When Ti$_{2}$Au$_{2}$C (R$\bar{3}$m) is calculated with r2SCAN+SOC (remark: doubtful: it includes the strain energy of another functional's geometry), the E$_{f}$ is -0.65 eV atom⁻¹.

When the rubidium nickel indium chloride RbNiInCl6 (P312) is calculated with SOGGA (remark: doubtful: it includes the strain energy of another functional's geometry), the E$_{f}$ is -1.16 eV atom⁻¹.

We ran HSE06 on potassium pentaselenide (C2/m) and found that its E$_{f}$ is -0.62 eV atom⁻¹.

When NiTeS (P3m1) is calculated with rVV10, the E$_{f}$ is -0.27 eV atom⁻¹.

We ran r2SCAN on RaN$_{2}$ (C2/c) and found that its E$_{f}$ is -0.55 eV atom⁻¹.

We ran LDA on RbPt2S3 (R-3m) (remark: doubtful: it includes the strain energy of another functional's geometry) and found that its E$_{f}$ is -0.78 eV atom⁻¹.

When La2FeMoCu2Al10 (C2) is calculated with SevenNet-l3i5 (machine-learned potential), the E$_{f}$ is -0.38 eV atom⁻¹.

We ran r2SCAN+rVV10 on a sheet of lead(II) oxide (P6$_{3}$mc) (1 layer) and found that its E$_{f}$ is -1.13 eV atom⁻¹.

We ran HSE06 on MgBeHg4S6 (Cm) and found that its E$_{f}$ is -0.57 eV atom⁻¹.

When NdScGe (I4/mmm) is calculated with r2SCAN, the E$_{f}$ is -0.84 eV atom⁻¹.

When scandium(III) selenide (Fddd) is calculated with PBEsol, the E$_{f}$ is -1.73 eV atom⁻¹.

We ran r2SCAN on Co$_{6}$PdPt$_{3}$Ni$_{6}$ (Fmm2) and found that its E$_{f}$ is -0.08 eV atom⁻¹.

We ran rSCAN on Sr$_{6}$AlInO$_{2}$ (Fm$\bar{3}$m) and found that its E$_{f}$ is -1.38 eV atom⁻¹.

When Ru$_{11}$Rh$_{3}$ (P3m1) is calculated with MACE-MPA-0 (machine-learned potential), the E$_{f}$ is 0.01 eV atom⁻¹.

When Cu$_{2}$SiGeO$_{6}$ (Pmm2) is calculated with MACE-MPA-0 (machine-learned potential) (remark: doubtful: it includes the strain energy of another functional's geometry), the E$_{f}$ is -1.63 eV atom⁻¹.

We ran LDA on RuCoAg2 (P-3m1) (remark: doubtful: it includes the strain energy of another functional's geometry) and found that its E$_{f}$ is 0.47 eV atom⁻¹.